Simulation summary

Crystal & Space group & System & Theory & Work function Φ [eV] \\
\hline
Ta9Nb2(001) surface & C2/m & 10.9 Å thick layer & HSE12 & 3.70 \\